DFT results

When SrIn2NpF8 [Pmmm] is calculated with r²SCAN, the energy of formation is -3.29 eV per atom.
When Tl2AgCuF8 [P-1] is calculated with r²SCAN+U, the energy of formation is -1.79 eV per atom.